Calculated properties

Formula  System  Functional  N(E) within ~0.2 eV of EF [states/eV per atom]  Average Fermi velocity [10⁵ m/s]
CsCl-type GaCo  external pressure of 20 GPa  vdW-DF3-opt2  0.633  2.818